First-principles data

r2SCAN meta-GGA run on Rh₃Sn intermetallic in I4/mmm, nonmagnetic calculation finished: shear modulus = 85 GPa, Young's modulus = 227 GPa
r2SCAN meta-GGA run on yttrium iridium boride (YIr₃B₂) in P6/mmm finished: shear modulus = 134 GPa, Young's modulus = 343 GPa